[GGA-PBEsol] Ca5Ge3O (Fmmm), Ga substituting for Ge (site 3 of 3), 1 in 12: mean density of states in a window of roughly ±0.4 eV centred on EF = 0.532 states/eV per atom
[optPBE-vdW] MnFe₇Pt₃Ni₃ (P4mm), zinc substitutional on iron (site 6 of 7), 14.3% Zn substitution: mean density of states in a window of roughly ±0.4 eV centred on EF = 0.911 states/eV per atom, spin polarisation near the Fermi level = -37.45 %, cell spin magnetic moment = 22.33 μ_B, maximum atom-resolved spin moment = 3.049 μ_B
[GGA-PBEsol] Mn₃CrPt₁₂ (Im3̄m): mean density of states in a window of roughly ±0.4 eV centred on EF = 0.938 states/eV per atom, spin polarisation near the Fermi level = 46.01 %, maximum atom-resolved spin moment = 3.696 μ_B, MAE (positive for easy axis) = 0.000 meV per atom, Ku = 0.000 MJ/m³, orbital part of the moment on the most strongly magnetic element = 0.048 μ_B
[HSE06 hybrid DFT] BaYZn₂Ge₂ (P6₃/mmc), neutral barium antisite on the yttrium site, 36-atom simulation cell: mean density of states in a window of roughly ±0.4 eV centred on EF = 0.441 states/eV per atom
[r2SCAN+SOC] Pt₂Cu₅Ge (Pbam): mean density of states in a window of roughly ±0.4 eV centred on EF = 0.316 states/eV per atom
[GGA-PBEsol] V₂WSi₂ (P4/mbm), arsenic substitutional on silicon, sublattice concentration 1/12: mean density of states in a window of roughly ±0.4 eV centred on EF = 0.807 states/eV per atom
[HSE06 hybrid DFT] Hf6MnZn5 (Immm), neutral Zn vacancy (next to 8 Hf, 2 Mn and 4 Zn), 24-atom cell: mean density of states in a window of roughly ±0.4 eV centred on EF = 0.459 states/eV per atom
[HSE03] AlB2-type ZrB₂: mean density of states in a window of roughly ±0.4 eV centred on EF = 0.094 states/eV per atom
[HLE17] Ti₃Al₂ (R3̄m) (remark: doubtful): mean density of states in a window of roughly ±0.4 eV centred on EF = 0.773 states/eV per atom, spin polarisation near the Fermi level = -17.92 %, maximum atom-resolved spin moment = 1.181 μ_B
[MS2] Rh₃Sn (Fmmm): mean density of states in a window of roughly ±0.4 eV centred on EF = 0.998 states/eV per atom
[GGA-PBEsol] TaFe4Au (F-43m): mean density of states in a window of roughly ±0.4 eV centred on EF = 0.796 states/eV per atom, spin polarisation near the Fermi level = -16.98 %, maximum atom-resolved spin moment = 1.666 μ_B
[r2SCAN+SOC] Ta₃TiVC₅ (R3m): mean density of states in a window of roughly ±0.4 eV centred on EF = 0.344 states/eV per atom
[r2SCAN+SOC] Ti₂Rh₉Cu (P4/mmm), neutral rhodium vacancy (site 1 of 4), 48-atom simulation cell: mean density of states in a window of roughly ±0.4 eV centred on EF = 0.908 states/eV per atom
[rMS-RPBEl] Pt12Te15I (R3m): mean density of states in a window of roughly ±0.4 eV centred on EF = 0.350 states/eV per atom
[r2SCAN+rVV10] Ca₂YCu₄Ge₄ (C2/m), hafnium substitutional on calcium, sublattice concentration 1/6: mean density of states in a window of roughly ±0.4 eV centred on EF = 0.328 states/eV per atom
[AM05] Sr2Ga3 (Cmcm): mean density of states in a window of roughly ±0.4 eV centred on EF = 0.598 states/eV per atom